First-principles data

Compound	Symmetry	Case	Method	Remark	Result
the reaction CH3CH(CH3)NC(CH2)NC(CH3)CH3* → CH3CH(CH2)NC(CH2)NC(CH3)CH3* + H* on Ni/Si-terminated NiSi(111)	-	-	RPBE//rev-vdW-DF2	-	activation energy from the adsorbed reactant 1.98 eV
clean Ru(0001) surface	-	reaction SiMe3(OMe) → SiMe3* + OMe* (SiMe3(OMe) = methoxytrimethylsilane), 1.01 nm² cell	RPBE//r²SCAN+rVV10	r2SCAN+rVV10 missed its lab check on barriers; from a constrained structure, not a true saddle	E$_{TS}$ − E$_{IS}$, with the adsorbed state as initial state (IS) 1.19 eV; apparent activation energy relative to the separated reactants 1.84 eV
β-Si$_{3}$N$_{4}$(0001) termination carrying 6.0 NH$_{2}$ + 6.0 NH per nm²	-	C atom (bonded to 3 H and In; one of 3 alike) of intact adsorbed InMe3, coverage 0.67 per nm²	PBEsol ΔSCF on r²SCAN+rVV10 geometries	its lab check passed, but had no case like this	C 1s XPS binding energy referred to the vacuum level of the surface before adsorption and calibrated to a single measured peak 287.27 eV
cubic TiN	Fm$\bar{3}$m	O trapped at a vacancy of N	r²SCAN+rVV10 on rescaled r²SCAN geometries	not checked against measurements	log10 of the vacancy concentration per host atom required to trap 50% of the O at 100 °C -92.3; log10 of the vacancy concentration per host atom required to trap 50% of the O at 400 °C -51.5; log10 of the vacancy concentration per host atom required to trap 50% of the O at 800 °C -32.6
Si(100)-(2×1) surface with every surface dimer terminated by one F per atom	-	etch step F2(g) → F (on a further Si) + F (on the site's own Si and its neighbour Si), with the surface's Si-Si parted (the first reaction of F2 near the Si-O back bond of (*O)(*Si)(*SiF)SiF; O inserted in one of its back bonds), 1.18 nm² cell	transition-state theory on r²SCAN+rVV10	this method missed its lab check on barriers; another bond may react more easily	log10 of the pseudo-first-order rate constant in s⁻¹ per free site, from the gas at 1 Torr and 600 °C 4.7
gaseous NbCl4(SMe)	-	-	PBE0-D3(BJ)	-	electric dipole moment 2.23 D; HOMO eigenvalue -7.94 eV; calculated E$_{gap}$ (HOMO-LUMO) 3.93 eV; zero-point correction 117.8 kJ/mol; standard absolute molar entropy, 298 K 447 J/(mol K); harmonic ν̃ of the most intense IR band 401 1/cm
wurtzite GaN doped with 25% B on the cation sites	-	stress-free, one quasi-random Ga36B12N48 cell, single domain	r²SCAN+rVV10	-	clamped-ion piezoelectric constant e33 -0.88 C/m²; e33 − e33^(0), with e33^(0) the clamped-ion term 0.87 C/m²; C33 at fixed internal atomic coordinates 523 GPa
fragmentation of an isolated Ir(CO)(NO) molecule into Ir(NO)⁻ and CO upon electron attachment	-	-	CCSD(T)//ωB97X-D3(BJ)	not checked against measurements; some of this molecule's thresholds have a large triples correction	thermochemical threshold at 0 K 0.84 eV
monoclinic HfO2	P21/c	Ni on Hf's site, charge +1, spin 1/2, about C1 symmetry, nucleus: O with 3 Hf at 2.04 to 2.17 Å, 2.79 Å from the atom with the most spin	DFT-HSE06	a lower, rearranged state exists; the ground state is unsure	isotropic hyperfine interaction with the oxygen-17 nucleus -6.83 MHz; oxygen-17 anisotropic hyperfine constant b, defined by A∥ = a + 2b -5.83 MHz; e²qQ/h for ¹⁷O 1.23 MHz; asymmetry of the EFG tensor 0.66; atomic spin population (Voronoi partitioning) 0.031 electrons; l = 0 projected spin population in the atom's PAW sphere 0.001 electrons
single OH-for-S substitution in freestanding 1L GaS	-	-	r²SCAN+rVV10	such values missed their lab check	(0/+1) CTL above the VBM 1.70 eV; (0/+1) CTL below the CBM 1.10 eV; Fermi-level position of the +1/0 charge-state transition, with the vacuum level as zero -4.79 eV; (−1/0) CTL above the VBM 1.74 eV; (−1/0) CTL below the CBM 1.06 eV; Fermi-level position of the 0/-1 charge-state transition, with the vacuum level as zero -4.75 eV
the second transition state in the aqueous cleavage of the Ge-Ge bond of Ge(GeH3)2(OH)-GeH3 (a cluster model of germanium) by HF2⁻	-	3 further explicit waters, etchant at 1 mol/L, direct path with no adduct; at this point: 3 H transfers	B3LYP-D4/C-PCM	-	internuclear distance of the scissile Ge–Ge bond to the leaving group 4.142 angstrom; modulus of the imaginary frequency ω$_{i}$ 1386 1/cm
amorphous In-Ga-Zn oxide (In:Ga:Zn = 5:1:6)	-	random atom, defect-free	HSE06 ΔSCF on r²SCAN geometries	not checked against measurements; a learned potential made the glass	avg. ΔBE(In 3d) (8 sites, vs. mean In BE of the defect-free film) -0.04 eV; In 3d core-level binding energy shift relative to the In average in the defect-free film (minimum over 8 sites) -0.38 eV; In 3d binding energy minus its mean over In atoms in the defect-free film, highest of 8 sites 0.18 eV; 1σ spread of the In 3d core-level binding-energy shift over 8 sites 0.19 eV; In 3d core-level shift (CLS) averaged over the 4 sites with 5 O as bonded neighbours and referenced to the mean In binding energy in the defect-free film -0.02 eV; In 3d core-level shift (CLS) averaged over the 4 sites with 6 O as bonded neighbours and referenced to the mean In binding energy in the defect-free film -0.07 eV